{"compound": "3C-SiC", "space_group": "#216", "system": "bismuth incorporated on the carbon sublattice (BiC), charge +1, no free-carrier scattering, 1e20 defects/cm³, 300 K, relaxation-time approximation", "method": "HSE06 (partly with r2SCAN force constants) + T-matrix and Boltzmann transport", "remark": "the same calculation in r2SCAN missed its lab check on dopants that give free carriers; the defect's scattering is probably a little low", "upper cutoff frequency for 50% of the cumulative phonon thermal conductivity [THz]": 6.1, "MFP below which phonons contribute 50% of the lattice thermal conductivity [nm]": 100}